Computed values

formula & symmetry & case & theory & result & experimental value \\
\hline
(010)-oriented CaNiSn2 surface & Cmcm, orthorhombic & top layer Ca, then 2 Sn & DFT (r2SCAN) & surface energy 0.64 J/m² & - \\
(100)-oriented Ti15TaO32 surface & P-4m2, tetragonal & top layer Ti4O8, then Ti4O8 and Ti4O8 & r2SCAN+U & work function 4.15 eV & - \\
alpha-quartz silicon(IV) oxide & P3221, trigonal & carbon–tin complex (C_Si–Sn_Si) & PBE0 & binding energy (positive if they attract) (C_Si(+1) + Sn_Si(0) → C_Si–Sn_Si(+1)) 0.57 eV; binding energy (positive if they attract) (C_Si(0) + Sn_Si(0) → C_Si–Sn_Si(0)) 0.55 eV & - \\
(010)-oriented Sr2Sb2O2S3 surface & C2/m, monoclinic & top layer Sr2Sb2O2S3, then Sr2Sb2O2S3 & DFT (r2SCAN) & outer atoms move out from slab middle (Sr) -0.01 Å; outer atoms move out from slab middle (Sb) -0.05 Å; outer atoms move out from slab middle (O) 0.09 Å & - \\
(101)-oriented Ga4SnSb2Se surface & I-42m, tetragonal & top layer Sb, then Ga and Sn, from the bulk band edges & r2SCAN+rVV10 & ionization energy 4.72 eV & - \\
rutile tin(IV) oxide & - & germanium interstitial migration, net charge +4 & hybrid DFT (HSE06) & migration barrier (along [0 0 1]) 0.40 eV & - \\
Sr2ZnN2 & I4/mmm, tetragonal & nitrogen self-interstitial (N_i), in the growth environment that most promotes this defect & r2SCAN with HSE06 band edges & formation energy with Fermi level at valence band top (charge +1) 1.97 eV; formation energy with Fermi level at valence band top (charge 0) 2.58 eV; formation energy with Fermi level at valence band top (charge -1) 3.80 eV; formation energy with Fermi level at valence band top (charge -2) 5.96 eV; formation energy with Fermi level at valence band top (charge -3) 7.62 eV & - \\
(31-1)-oriented Ba2SrMoO6 surface & C2/m, monoclinic & top layer O, then O and O, from the bulk band edges & DFT (r2SCAN) & electron affinity 3.15 eV & - \\
Lu0.5Sc0.5VO4 & I41/amd, tetragonal & disordered solid solution & DFT (r2SCAN) & volume 12.2 Å³ per atom & - \\
perovskite CaZrS3 & Pnma & La on Ca's site & r2SCAN with HSE06 band edges & transition level above valence band (+1/0) 2.02 eV; transition level below conduction band (+1/0) 0.00 eV & - \\
ordered NiSeBr0.5Cl0.5 & Pmm2, orthorhombic & - & r2SCAN+rVV10 & exfoliation energy 19.5 meV/Å²; exfoliation energy 56 meV/atom; layer states at Fermi level 0.47 per eV per atom; layer step in vacuum level 0.37 eV; layer thickness between outermost nuclei 5.13 Å & - \\
(101)-oriented Nb3B4 surface & Immm, orthorhombic & top layer B, then Nb and B & DFT (r2SCAN) & work function 4.26 eV & Nb3B4 (Immm): work function = 3.89 eV (298 K) \\